DFT-PBEsol predicts that the (11-20) BaThSb2 surface (R-3m) (6.9 Å thick film) has a surface energy γ of 0.9 J m⁻².
TM predicts that YGe2TaO8 (I-4m2) (remark: doubtful: it includes the strain energy of another functional's geometry) has a ΔHf of -2.5 eV/atom.
DFT-PBEsol gives Zn7S3Te2Se2 (Imm2) a ΔHf of -0.6 eV/atom.
DFT-r2SCAN gives the (100) BaRuIrGe2 surface (I-4m2) (4.3 Å thick film) a vacuum work function of 4.0 eV.
DFT-r2SCAN predicts that the (10-10) Hf3Ir2CuAl3 surface (P-62m) (18.6 Å thick film) has a vacuum work function of 4.2 eV.
DFT (LDA) gives the Nb_V defect in VTe2H (R3m) (1 out of 13) (remark: doubtful: it includes the strain energy of another functional's geometry) an energy of substitution of -0.6 eV.
DFT-r2SCAN gives the neutral In_i defect in In6GaAs6Sb (P1) (supercell of 28 atoms) a largest displacement of a host atom of 2.482 Å.
PET-OMAD-S (machine-learned potential) predicts that the (110) Rh5Cu surface (C2/m) (10.2 Å thick film) has a surface energy γ of 2.6 J m⁻².
DFT-r2SCAN predicts that CuZrF6 (C2/m) has a net magnetization of 0.1 μB/atom.
rMS-RPBEl predicts that the Hf_La defect in La2Ir2Cu (C2/m) (1 out of 12) (remark: doubtful: it includes the strain energy of another functional's geometry) has an energy of substitution of 0.3 eV.
DD-r2SCANH gives Pb3SSe2 (C2/c) a theoretical largest Eg near the Fermi energy of 0.890 eV and a theoretical ε(lowest unoccupied) − ε(highest occupied) of 0.890 eV.
DFT-r2SCAN predicts that the (100) Ti4Nb4Zn surface (I4/mmm) (14.0 Å thick film) has an average DOS within approximately ±0.2 eV of the Fermi level of 1.219 states/eV per atom.
DD-r2SCANH predicts that Y4Zn2Ge2AsN7 (Pm) (dopants far apart) has a theoretical largest Eg near the Fermi energy of 2.536 eV and a theoretical ε(lowest unoccupied) − ε(highest occupied) of 2.536 eV.
LAK gives the (11-20) BaAgBi surface (P6_3/mmc) (9.8 Å thick film) an ionisation energy of 3.6 eV.
DFT-PBEsol gives a (11-20) film of NiF3 (about 10 Å thick, with Cl for the outermost F) a maximum local spin moment of 1.591 μ_B.
PBEsol+DMFT gives YRu4Sn6 (I-42m) a largest persistent d-electron local moment in the paramagnet of 0.070 μ_B, a largest instantaneous d-shell magnetic moment of 1.446 μ_B and a QP mass enhancement of 1.115.
DFT-r2SCAN predicts that the neutral B_i defect in V2Pt3 (I4/mmm) (in the platinum-rich limit, using a cell of 25 atoms) has a formation energy E_f of 1.0 eV.
r2SCAN+rVV10 predicts that the (110) surface of MgIr4 (I4/m) (4.3 Å film) has a vacuum work function of 4.8 eV.
DFT-r2SCAN gives the (001) CaRhP surface (P2_13) (6.1 Å thick film) an average nearest-neighbor distance of 2.405 Å, a film thickness t from the outermost nuclear positions of 5.002 Å and a shortest nearest-neighbor distance of 2.174 Å.
r2SCAN+rVV10 gives the neutral Pb_Se defect (next to 1 Cd and 2 Pb) in PbCdSeTe (P1) (36-atom supercell, elemental reference states) (remark: doubtful: it includes the strain energy of another functional's geometry) a formation energy E_f of 1.8 eV.
DFT-r2SCAN gives the Mn_Pt defect (site 3 of 4) in NbPt3 (P2_1/m) (1 out of 24) an average DOS within approximately ±0.4 eV of the Fermi level of 0.487 states/eV per atom, a spin polarization ratio near the Fermi energy of -8.76 %, a total spin moment ms of the cell of 4.161 μ_B and a maximum local spin moment of 4.011 μ_B.
DFT-r2SCAN gives Nb2Ti3C5 (C2/m) an average DOS within approximately ±0.4 eV of the Fermi level of 0.273 states/eV per atom.
DFT (LDA) predicts that the neutral Al_Ni defect in CoNi2CuAl4 (R-3m) (32-atom supercell, elemental reference states) (remark: doubtful: it includes the strain energy of another functional's geometry) has a formation energy E_f of 1.9 eV.
MACE-MPA-0 (machine-learned potential) predicts that the (100) Li2MgTiO4 surface (I-4m2) (6.0 Å thick film) has a surface energy γ of 0.7 J m⁻².
DFT-r2SCAN gives the neutral Co_Al defect in HfCo2Al (Fm-3m) (supercell of 32 atoms) an avg. 1NN radial relaxation around the defect (+ outward, − inward) of 0.003 Å and a largest displacement of a host atom of 0.015 Å.
DFT-r2SCAN gives Ca3ScAu4 (P4/mmm) a unit-cell parameter a of 3.527 Å, a cell length c of 14.40 Å, a density of 8.832 g/cm³, an average nearest-neighbor distance of 3.032 Å and an average bond length from Au to its 8 closest atoms of 3.067 Å.
MS1 predicts that the (010) WMo2Ge6 surface (Fmmm) (8.2 Å thick film) (remark: doubtful: it includes the strain energy of another functional's geometry) has a surface energy γ of 1.7 J m⁻².
DFT-HSE06 predicts that the (110) half-Heusler TiNiSb surface (12.5 Å thick film) has a vacuum work function of 4.5 eV.
evGW0@r2SCAN predicts that the Sn_Si defect in bridgmanite (MgSiO3) (Pnma) (with 25% tin) has a theoretical largest Eg near the Fermi energy of 7.391 eV and a theoretical ε(lowest unoccupied) − ε(highest occupied) of 7.391 eV. As measured, undoped MgSiO3 (enstatite, Pbca) has a band gap of 8.8 eV (300 K, normal-incidence specular reflectance).
DFT-HSE06 gives the (010) Li3SbNi2O6 surface (C2/m) (4.5 Å thick film) a conduction band minimum below the vacuum level of 2.8 eV.
DFT-PBEsol gives the neutral La_Mg defect (site 2 of 2) in Mg2La (P6_3/mmc) (in the lanthanum-rich limit, using a cell of 36 atoms) a formation energy E_f of 0.3 eV.
DFT-PBEsol gives ZrPtSi (P-62m) a minimum optical phonon frequency ω_min at the Γ point (imaginary modes negative) of 66.64 cm^-1.